Formula & Symmetry & Case & Theory & Result \\
\hline
Na₂SbB₃O₈ & P2₁/c & - & r²SCAN & elastic constant (C46) 11.5 GPa \\
NaTlNpF₆ & P3̄1c & - & r2SCAN+U & formation energy -3.27 eV per atom \\
CuMgNiF₆ & P4₂nm & - & r2SCAN+U & nearest neighbours (Cu–F) 1.94 Å; nearest neighbours (Mg–F) 1.95 Å; nearest neighbours (Ni–F) 1.96 Å \\
CaW₂Si₂C & P4/mmm & - & r²SCAN & unscreened plasma energy of free electrons 3.84 eV; least unscreened plasma energy over polarisations 2.71 eV; lowest plasmon 19.50 eV; sunlight absorbed by an opaque piece 48 %; daylight through a 10 nm film 20 %; width of hyperbolic range 0.00 eV \\
C6H4O2NI & P21 & - & r2SCAN+rVV10 & mean Bader charge (C) 0.00 e; mean Bader charge (H) 0.11 e; mean Bader charge (O) -0.49 e; mean Bader charge (N) 0.38 e; mean Bader charge (I) 0.12 e \\
InGa₂ & I4/mmm & - & r²SCAN & absorption of a small sphere in water (400 to 700 nm) 2.5 μm²/μm³; absorption of a small sphere in water (700 to 1350 nm) 0.82 μm²/μm³ \\
Sc₃IrCu₂ & P3̄m1 & - & r²SCAN & interband ε2 (3 eV) 8.2; interband ε2 (5 eV) 11 \\
KNaV₂O₆ & C2/c & - & r²SCAN & mean Bader basin volume (K) 18.9 Å³; mean Bader basin volume (Na) 8.3 Å³; mean Bader basin volume (V) 7.7 Å³; mean Bader basin volume (O) 17.7 Å³ \\
C₁₆H₁₈CuO₁₀ & P1̄ & - & r2SCAN+rVV10 & gap slope with pressure -11.7 meV/GPa; computed gap slope with log volume 0.17 eV; computed least direct gap slope with log volume 0.08 eV; hydrostatic bulk modulus 14.4 GPa \\
CrSbBr6 & C2 & 121Sb Mössbauer spectrum & r2SCAN+rVV10 & isomer shift against InSb (Sb) -9.74 mm/s; quadrupole coupling (Sb) -0.48 mm/s; field gradient Vzz (Sb) 1.09 ×10²¹ V/m²; field gradient's asymmetry (Sb) 0.46 \\
KZn₁₃ & Fm3̄c & - & r²SCAN & elastic constant (C11) 173 GPa; elastic constant (C12) 29.0 GPa; elastic constant (C44) 55.6 GPa \\
MnFeNiSi & F4̄3m & - & r²SCAN & wavelength (dip in reflectance) 430 nm; reflectance (dip in reflectance) 41 % \\